Computed values

Crystal	Case	Theory	Remark	Result
ZrSSe stacked AbC AcB on a ZrSe₂ layer, its Se side down and S side up (Se-Zr-S)	stacking written from the bottom layer up, anion sites capitalized, lattice mismatch fully accommodated by strain	rev-vdW-DF2	not checked against measurements; sensitive to the choice of valence shells	van der Waals gap (distance between facing atomic planes) 3.060 Å
a bilayer of SnSSe (Se-Sn-S from the bottom) on SnSSe (S-Sn-Se from the bottom) in AbC AcB stacking	sites lettered from the bottom, anions in capitals	r²SCAN+rVV10	not checked against measurements	van der Waals gap (distance between facing atomic planes) 3.178 Å; electrostatic potential of the top vacuum region relative to the bottom one 3.0 mV; in-plane rigid-layer mode frequency 16.5 cm-1; layer-breathing mode (LBM) frequency for rigid layers 28.3 cm-1; electrostatic potential offset Δφ of the upper layer relative to the lower (averaged over atomic positions) 2.9 mV; interlayer electron transfer (bottom to top) 0.08 ×10¹² cm⁻²
2L MoSSe (SMoSe–SeMoS, AbA BcB stacking)	at 2 GPa vertical pressure, sites listed from the bottom up, capitals for anions	LDA	not checked against measurements	van der Waals gap (distance between facing atomic planes) 2.903 Å; electrostatic potential of the top vacuum region relative to the bottom one -75.4 mV; in-plane rigid-layer mode frequency 27.7 cm-1; layer-breathing mode (LBM) frequency for rigid layers 44.2 cm-1; energy separation of the two uppermost valence bands at the K point 96 meV; electrostatic potential offset Δφ of the upper layer relative to the lower (averaged over atomic positions) -69.0 mV
a parallel bilayer of GaSe in AbbA BccB stacking	under a vertical pressure of 4 GPa, sites lettered from the bottom, anions in capitals	LDA	not checked against measurements	van der Waals gap (distance between facing atomic planes) 2.677 Å; electrostatic potential of the top vacuum region relative to the bottom one -60.7 mV; in-plane rigid-layer mode frequency 25.8 cm-1; layer-breathing mode (LBM) frequency for rigid layers 46.0 cm-1; electrostatic potential offset Δφ of the upper layer relative to the lower (averaged over atomic positions) -64.3 mV
bilayer of H-WSTe (Te-W-S from the bottom) on H-WSTe (S-W-Te from the bottom) in AbA BcB stacking	site order: bottom to top, uppercase = anion	LDA	not checked against measurements	van der Waals gap (distance between facing atomic planes) 3.528 Å; electrostatic potential of the top vacuum region relative to the bottom one -21.1 mV; in-plane rigid-layer mode frequency 14.8 cm-1; layer-breathing mode (LBM) frequency for rigid layers 23.6 cm-1; energy separation of the two uppermost valence bands at the K point 51 meV; electrostatic potential offset Δφ of the upper layer relative to the lower (averaged over atomic positions) -15.6 mV
AbBcA BaCcB configuration of double-layer In₂S₃ (α-In₂Se₃ structure type, outer cations tetrahedral, inner cations octahedral)	ε_biaxial = +4%, registry given bottom first, anions in caps	optB86b-vdW	not checked against measurements	van der Waals gap (distance between facing atomic planes) 2.787 Å; electrostatic potential of the top vacuum region relative to the bottom one -9.2 mV; in-plane rigid-layer mode frequency 17.8 cm-1; layer-breathing mode (LBM) frequency for rigid layers 27.0 cm-1; electrostatic potential offset Δφ of the upper layer relative to the lower (averaged over atomic positions) -8.6 mV
a bilayer of BiTeBr (Te-Bi-Br from the bottom) in AbC AcB stacking	sites lettered from the bottom, anions in capitals	optB86b-vdW	not checked against measurements; sensitive to the choice of valence shells	van der Waals gap (distance between facing atomic planes) 3.099 Å
bilayer of HfSSe (Se-Hf-S from the bottom) on HfSSe (S-Hf-Se from the bottom) in AbC AcB stacking	site order: bottom to top, uppercase = anion	rev-vdW-DF2	not checked against measurements; sensitive to the choice of valence shells	van der Waals gap (distance between facing atomic planes) 3.116 Å